Computed values

When a C atom (bonded to 2 H, C and Al; one of 2 alike) of intact adsorbed AlEt3 on fluorinated (-111) facet of m-HfO₂ (θ_F = 18.3 nm⁻²) (coverage 0.76 per nm²) is calculated with r2SCAN on r2SCAN+rVV10 geometries (remark: the surface is metastable, as it has a lower form; partly dissociated, with a bond stretched by over 18%; a bond of the surface opens), the net Bader charge of the carbon atom in the ground state is -0.72 e, the Bader charge on core-ionised C, counting the hole's positive charge is -1.34 e, the extra electrons in the adsorbate's Bader volumes with the core hole relative to the ground state (overestimate of charge transfer) is 0.11 and the range (max − min) of C 1s shifts over like atoms in the initial-state approximation is 0.16 eV. When a C atom (in C2H5O; bonded to 3 H and C) of reacted EtOH (split into C2H5O (on Al) and H (on O)) on bare amorphous Al₂O₃ substrate (coverage 0.90 per nm²) is calculated with r2SCAN on r2SCAN+rVV10 geometries (remark: one small patch, and a learned potential made the glass; other products may be lower), the net Bader charge of the carbon atom in the ground state is 0.02 e, the Bader charge on core-ionised C, counting the hole's positive charge is -1.10 e and the extra electrons in the adsorbate's Bader volumes with the core hole relative to the ground state (overestimate of charge transfer) is 0.07. We ran r2SCAN on r2SCAN+rVV10 geometries on a C atom (bonded to 3 H and O) of intact adsorbed MeOH on fluorinated wurtzite ZnO(10-10), with 11.9 F per nm² (coverage 0.75 per nm²) (remark: the surface is metastable, as it has a lower form) and found that its net Bader charge of the carbon atom in the ground state is 0.40 e, its Bader charge on core-ionised C, counting the hole's positive charge is -0.60 e and its extra electrons in the adsorbate's Bader volumes with the core hole relative to the ground state (overestimate of charge transfer) is 0.14. When a C atom (bonded to H and 2 C, and to 2 W of the surface; one of 3 alike) of intact adsorbed (benzene)(1,3-cyclohexadiene)ruthenium on bare W(110) (coverage 0.88 per nm²) is calculated with r2SCAN on r2SCAN+rVV10 geometries (remark: partly dissociated, with a bond stretched by over 18%), the net Bader charge of the carbon atom in the ground state is -0.32 e, the Bader charge on core-ionised C, counting the hole's positive charge is -1.21 e, the extra electrons in the adsorbate's Bader volumes with the core hole relative to the ground state (overestimate of charge transfer) is 0.89 and the range (max − min) of C 1s shifts over like atoms in the initial-state approximation is 0.29 eV.